DFT results

compound; space group; system; method; remark; result; experiment
Hg2ZnS2Se; P3m1; -3% uniaxial strain along [1-100], other dimensions held; Stillinger-Weber (force field); -; "ΔE vs. the undeformed cell 7.125 meV atom⁻¹; σ (uniaxial, tension positive) -3.112 GPa"; -
MnFePdNi; #47; -; GGA-PBE; -; "density of electronic states g(E) within roughly 0.2 eV on either side of the Fermi level 1.021 states/eV per atom; mean Fermi velocity ⟨v_F⟩ 2.892 10⁵ m/s; spin polarization around the Fermi energy -56.40 %; highest spin moment of any atom 3.380 Bohr magnetons"; -
In2AlGaN4; #156; under uniaxial strain of +0.8% in the [11-20] direction; PBE0@PBE; -; calculated band gap E_g 2.34 eV; -
TlSbHf2O6; #38; -; GGA-PBEsol; -; formation energy from the elements -2.58 eV/atom; -
AlB3N4; #187; -; r²SCAN; doubtful: it includes the strain energy of another functional's geometry; formation energy from the elements -0.73 eV/atom; -
HfGeO4; #7; -; SevenNet-0+D3(BJ) (machine-learned potential); -; compression modulus 194 GPa; HfGeO4 (I41/a): bulk modulus = 242 GPa
LiFePO4; #62; (001)-plane biaxial strain: +1%; GGA-PBEsol; -; "highest spin moment of any atom 3.587 Bohr magnetons; ΔE vs. the undeformed cell 1.033 meV atom⁻¹; mean biaxial stress (tension positive) 2.014 GPa"; unstrained LiFePO4 (olivine, Pnma): ordered moment = 3.8 μB (for Fe, neutron diffraction)
Ta2NbMn8Al; #156; -; GGA-PBE; -; formation energy from the elements -0.21 eV/atom; -
Zn2SSe; #8; -; GGA-PBEsol; -; calculated lowest direct band-gap energy E_dir 1.591 eV; -
ScGa2In3N6; #12; +3% strain along the [001] axis, no transverse cell relaxation; r²SCAN; -; electron effective mass m* 0.14 m₀; -
LiMnF3; #221; -; HSEsol; -; highest spin moment of any atom 4.585 Bohr magnetons; -
Mg3ZnS2Se2; #156; constrained to the Cd3ZnS2Se2 lattice; HSE; -; calculated lowest direct band-gap energy E_dir 2.934 eV; -